First-principles data

RbCdAs (P4/nmm) by HSE06 hybrid DFT => calculated lowest direct bandgap 0.81 eV
Ni5GeTe2 (I4/mmm, tetragonal) by r2SCAN meta-GGA => maximum local magnetic moment 0.32 μB, magnetization 0.00 T, magnitude of the spin polarisation P at the Fermi energy 0.00 %, energy change from FM to the most stable non-FM ordering -8 meV per magnetic atom
ordered PdGa0.5Al0.5Os2As2Te3 (P-1, triclinic) by HSE06 hybrid DFT => calculated lowest direct bandgap 0.97 eV
Zn3Be8InTe12 (P1) by HSE06 hybrid DFT => calculated E_gap 0.9 eV
Ba3OTe2 (Pnma, orthorhombic) by r2SCAN+rVV10 => crystal density 5.18 g/cm3, decomposition energy ΔEd (compound minus competing phases) 42 meV per atom, cohesive energy per atom 4.76 eV/atom
Ba2MnO3 (Pnma, orthorhombic), (210) surface plane by r2SCAN meta-GGA (remark: on (210), next to Mn) => dissociative adsorption barrier of gas-phase H2 (r2SCAN) 0.56 eV, energy barrier for H2 dissociation from the molecularly adsorbed state (r²SCAN) 0.67 eV, H2 dissociation TS energy (r2SCAN) 0.56 eV
YbSiN2 (I-42d, tetragonal) by r2SCAN meta-GGA => shear modulus G 72 GPa, Young's modulus E 187 GPa
IrPdAs4 (P21/c, monoclinic) by r2SCAN+rVV10 => shear modulus G 53 GPa, Young's modulus E 142 GPa
Be8Ge8BiP15 (P1), (111) surface by r2SCAN meta-GGA (remark: may be polar) => surface formation energy 1.1 J/m2
TiW2B4 (Pmma, orthorhombic) by r2SCAN meta-GGA => formation energy per atom -0.7 eV/atom
Li2FeCr3O8 (C2/m, monoclinic) by r2SCAN meta-GGA (remark: the magnetic order is undecided) => total magnetic moment per atom 0.4 μB/atom
SrGaThTaN3 (Cmcm, orthorhombic) by r2SCAN meta-GGA => formation energy per atom -1.4 eV/atom
ordered Hf0.4Zr0.6Ge (Cmcm, orthorhombic) by r2SCAN meta-GGA => average energy of a set of vacancies 1.37 eV
Ti2GaAl4Ge (C2/m, monoclinic), (001) surface plane by DFT (PBEsol) => surface formation energy 1.7 J/m2
NdMnGe (P4/nmm), (001) surface, slab: large by r2SCAN meta-GGA => r²SCAN ΔE_ads(H) -0.58 eV, r²SCAN ΔE_ads(N) -0.88 eV, r2SCAN-calculated ΔΔE_ads(H − N) 0.30 eV
CaGdLuO4 (Pnma, orthorhombic) by PBEsol, at the ground state's structure => estimated depth of the Ce³⁺ 5d level below the conduction band edge 0.19 eV
Ag4HgGe2S7 (Cc) by HSE06 hybrid DFT => calculated E_gap 1.6 eV
Sc3CO2 (C2/m, monoclinic) by r2SCAN meta-GGA => incompressibility 181 GPa
Rb2PbS3 (C2/m) by HSE06 with spin-orbit coupling => offset of the lowest direct bandgap above the fundamental bandgap (HSE06 hybrid functional with spin–orbit interaction) 0.00 eV, HSE06 band gap reduction due to spin-orbit coupling -0.01 eV
Sn3GeS8 (R-3m) by r2SCAN+rVV10 => crystal density 4.21 g/cm3, decomposition energy ΔEd (compound minus competing phases) 49 meV per atom, cohesive energy per atom 3.70 eV/atom
Ni3RhPt2 (P4/mmm, tetragonal) by r2SCAN meta-GGA => shear modulus G 103 GPa, Young's modulus E 269 GPa
KLi3TiO4 (P-1, triclinic) by r2SCAN+rVV10 => calculated E_gap 5.3 eV
Mg2Au3SbO6 (C2/m, monoclinic) by G₀W₀@r2SCAN, before the exciton => calculated Eg (G0W0, no excitonic correction) 1.77 eV
Bi2Ge3Se6 (P21/m) by r2SCAN+D4 => Wulff shape elongation 1.01, flatness of the crystal's equilibrium form 1.18, Wulff area ratio A_{hkl}/A_total for the dominant form 23 %, ⟨γ⟩_Wulff 0.33 J/m2, formation energy of a 5 nm nanoparticle -0.209 eV/atom, particle sphericity from the Wulff construction 0.91
8H-silicon carbide (P63mc, hexagonal) by r2SCAN meta-GGA => decomposition energy ΔEd (compound minus competing phases) -297 meV per atom
Zr6C5Sb2 (P-3m1) by r2SCAN meta-GGA => calculated E_gap 0.0 eV
La4Ti3O12 (P-1, triclinic) by r2SCAN meta-GGA => formation energy per atom -3.6 eV/atom
RbSc3Ta2Te2O16 (P2/c, monoclinic) by r2SCAN meta-GGA => average volume per atom 13 Å³/atom
Ni8Co3Mn3O16 (C2/m), ion: Cu, by: interstitial, directions: 1 by a search for hops corrected in HSE06 (with a learned potential, which alone relaxed some or all structures) => copper interstitial migration energy along the most favorable pathway (HSE06) 4.63 eV
tungsten tetraboride (P63/mmc, hexagonal), (20-21) surface plane by r2SCAN meta-GGA => workfunction 5.2 eV
BaTiO2(O2) (P4bm, tetragonal) by r2SCAN meta-GGA => average volume per atom 15 Å³/atom
GaAl3N4 (Cm) by r2SCAN meta-GGA => average volume per atom 11 Å³/atom